Computed values

K₃BaSe₂Cl (No. 123)
functional: PBEsol
remark: doubtful
reciprocal of the direction-averaged inverse hole effective mass: 0.520 m_0